DFT results

When mode I cleavage on (100) in ZrN in Fm-3m, cubic (cleavage across an interplanar gap of 2.29 Å, exposing Zr and N atoms on each side) is calculated with r²SCAN, the unrelaxed E_sep (opening δ = 0.15 Å) is 0.164 J m-2, the unrelaxed E_sep (opening δ = 0.3 Å) is 0.529 J m-2, the unrelaxed E_sep (opening δ = 0.45 Å) is 0.964 J m-2, the unrelaxed E_sep (opening δ = 0.6 Å) is 1.394 J m-2, the unrelaxed E_sep (opening δ = 0.8 Å) is 1.904 J m-2 and the unrelaxed E_sep (opening δ = 1.05 Å) is 2.419 J m-2.
When the surface reaction P(CH₃)₂_ads → PCH₃_ads + CH₃_ads at the Al-terminated (001) surface of θ-CuAl₂ is calculated with harmonic transition-state theory on rev-vdW-DF2 (remark: this method missed its lab check on barriers), the log10 of the forward rate constant in s⁻¹ at 200 °C is -0.7, the log10 of the forward rate constant in s⁻¹ at 300 °C is 1.8, the log10 of the forward rate constant in s⁻¹ at 400 °C is 3.5 and the common logarithm of the rate constant of the back reaction in s⁻¹ per site, at 300 °C and unit coverages is -3.2.
When O vacancy with added H near the amorphous HfO₂/amorphous InGaZnO₄ interface (in the amorphous HfO₂, 1.1 Å away from interface 1) is calculated with HSE (remark: one site in one model; a nearby site is lower; a lower state of another sort isn't counted; a lower structure may be missing; the passivant doesn't stay bonded at the defect; includes a wider rearrangement of the stack; not checked against measurements), the binding energy of H relative to interstitial H at 5.6 Å into the amorphous HfO₂, positive for bound, E_F at the a-InGaZnO₄ VBM is 2.29 eV and the E_b (positive if bound) vs. interstitial H 5.6 Å into amorphous HfO₂, E_F at the conduction band minimum of amorphous InGaZnO₄ is 2.29 eV.
We ran r²SCAN on S on O's site next to Sr on Hf's site in monoclinic HfO2 in P21/c (charge +4, at a 3-fold site of O, C1 symmetry, local vibrational mode: the highest of 3, mainly a stretch of O-S) (remark: its lab check passed, but had no case like this) and found that its harmonic isotope shift for ³²S → ³⁴S at the S atom of the defect is -9.1 cm⁻¹ and its harmonic wavenumber shift Δν for ¹⁸O-for-¹⁶O substitution at one oxygen atom 1.54 Å from the defect's sulfur is -30.9 cm⁻¹.
We ran PBEsol on r2SCAN+rVV10 geometries on a free-standing α-Ga₂O₃(11-20) slab (corundum, R-3c) with 2 cation layers (hkl relative to a 5.0 Å × 5.0 Å × 13.4 Å cell, unpassivated) (remark: not checked against measurements) and found that its energy of the crystal that it was cut from relative to the bulk β (C2/m) phase is 24.7 meV per cation.
We ran HSE06 on r2SCAN geometries on an In atom (bonded to 5 O at 2.09 to 2.29 Å) in amorphous In-Zn oxide (In:Zn = 2:1) (defect-free, quenched sample 2) (remark: such values missed their lab check, which had only other elements; a learned potential made the glass) and found that its ¹¹⁵In NQCC (C_Q) is -117 MHz.
When a surface O atom (bonded to Si, and to Al of the adsorbate; 0.3 Å below the adsorbate-free surface's top heavy atom) beside the adsorbed product of the step O-AlMe(OiPr)* + H → O-Al(OiPr)(CH2)* + H2 (earlier: AlMe2(OiPr) monomer binds at O-H and loses Me as CH4) on α-cristobalite SiO2(101) with 4.9 single silanols per nm² (coverage 0.61 per nm²) is calculated with HSE06 ΔSCF on r2SCAN+rVV10 geometries (remark: its lab check passed, but had no case like this; the product may have lower forms), the O 1s binding energy (referenced to the vacuum level of the adsorbate-free surface, calibrated to one measured line) is 536.74 eV and the O 1s BE shift from the substrate signal is -1.21 eV.
When interstitial O in a stack of monoclinic HfO2(010) between Mo(110) electrodes with 5.6 more O per nm² (1.3 Å from the electrode's outer plane at interface 1, 9.4×10¹³ per cm²) is calculated with HSE (remark: one site in one model), the Bader electron transfer from the defect to the electrode is -0.98 and the QTAIM atomic charge of O is -1.24 e.
When grain-boundary self-diffusion of Al along the Σ5 (210)[001] STGB in fcc Al is calculated with GGA-PBEsol (remark: the same calculation in r2SCAN missed its lab check; may depend on the cell's width), the Al self-interstitial migration energy along [1-20] is 0.60 eV.
We ran CCSD(T)-corrected RPA+rSE//r2SCAN+rVV10 on NH₃ at the mono-F-terminated Si(111) surface, one F per topmost Si (0.87 intact molecules per nm²) (remark: not checked against measurements; an idealized termination) and found that its adsorption energy, defined as E(adsorbate/surface) − E(surface) − E(free adsorbate) is -0.33 eV.
We ran GGA-PBEsol on ZrO₂ + 3.12 at.% Mg (cation basis), orthorhombic Pbca, antipolar, with 1.56% of O sites empty to balance the dopant charge (Zr₃₁MgO₆₃ SQS supercell, one configuration, matched to the polar phase's (111) plane at -2% biaxial strain, own lowest-energy orientation) (remark: not checked against measurements) and found that its energy difference from the polar Pca2_1 film, E − E_film(Pca2_1) is -14.8 meV per formula unit.
We ran ωB97M-V//r2SCAN+rVV10 on the ligand transfer F* + HI → I* + HF, which hands I to a top Zn atom (originally bonded to 4 F and 1 O) on surface-fluorinated wurtzite ZnO(10-10), θ(F) = 11.9 nm⁻² (cell area 1.34 nm²) (remark: r2SCAN+rVV10 missed its lab check on barriers; the surface is metastable, as it has a lower form) and found that its E(TS) − E(adsorbed state) is 0.19 eV, its transition-state energy relative to the separated reactants is -0.17 eV, its reverse barrier height referenced to the adsorbed products is 0.82 eV and its effective barrier including desorption, defined as the largest rise from any state to a later state is 0.20 eV.
We ran GGA-PBEsol on polar Pca2₁ HfO₂ with cation-site fractions of 12.5% Al and 12.5% Nb (mechanically free, single Hf₂₄Al₄Nb₄O₆₄ SQS, monodomain, long axis as 1, polarization as 3, sign of P taken from the fluorite reference) (remark: not checked against measurements) and found that its piezoelectric tensor element e33 is -2.00 C/m², its piezoelectric tensor element e31 is -3.53 C/m², its piezoelectric tensor element e32 is -1.99 C/m², its piezoelectric tensor element e15 is -0.66 C/m² and its piezoelectric tensor element e24 is 0.47 C/m².
When LuNi4Sn in F-43m (r2SCAN structure) is calculated with PBEsol + Boltzmann transport with a constant mean free path (remark: not checked against measurements), the three-axis-averaged transverse orbital Δρ/ρ(0) at Bℓ = 100 T nm (ℓ the mean free path) is 2.2 %, the three-axis-averaged transverse orbital Δρ/ρ(0) at Bℓ = 1000 T nm (ℓ the mean free path) is 45 %, the relative resistivity change from orbital motion in a longitudinal magnetic field, averaged over three axes at Bℓ = 100 T nm is 1.2 % and the relative resistivity change from orbital motion in a longitudinal magnetic field, averaged over three axes at Bℓ = 1000 T nm is 21 %.
We ran one-shot HSE06 on r2SCAN+rVV10 orbitals and geometries on a T-phase (P42/nmc) Hf₀.₅Zr₀.₅O₂ (112) film with 8 layers of metal ions and vacuum on both sides (indexed on a 3.6 × 3.6 × 5.2 Å cell, Hf and Zr in alternate planes, with 1 × (3 O replaced by 2 N) on each face per 37 Å² cell) (remark: not checked against measurements; it may have no barrier to the lower form; only metastable; the k-mesh can miss a band edge) and found that its ionization energy of the surface with the higher vacuum level is 6.06 eV, its ionization potential (IP) at the face with the lower vacuum level is 5.98 eV, its electron affinity referenced to the higher of the slab's two vacuum levels is 1.41 eV, its electron affinity of the surface with the lower vacuum level is 1.33 eV and its computed E_g (counting any surface states) is 4.65 eV.
When the loss of I⁻ from VI₃ on gas-phase electron attachment to leave neutral VI₂ is calculated with ωB97M-V//ωB97X-D3(BJ) (remark: not checked against measurements), the E_th (thermochemical, 0 K) is -1.11 eV.